Computed values

r2SCAN+rVV10 gives Mg4TeSe2S (P-4m2) a S quadrupolar coupling constant C$_{Q}$ (absolute value) of 3.83 MHz and a highest ν$_{NQR}$(S) of 1.92 MHz.
HSE06 gives Ag$_{3}$TeSe$_{2}$ (P2$_{1}$/m) a calculated band gap of 0.0 eV.
r²SCAN gives CuZnAl (Imm2) a V$_{zz}$ at the Cu nucleus of -1.64 ×10²¹ V/m², an electric field gradient asymmetry η at the copper nucleus of 0.72, a Cu quadrupolar coupling constant C$_{Q}$ (absolute value) of 8.71 MHz, a highest ν$_{NQR}$(Cu) of 4.72 MHz, a V$_{zz}$ at the Zn nucleus of -2.99 ×10²¹ V/m² and an electric field gradient asymmetry η at the zinc nucleus of 0.67.
r²SCAN predicts that CaLaZn$_{4}$ (Immm) has a bulk elastic modulus of 53 GPa.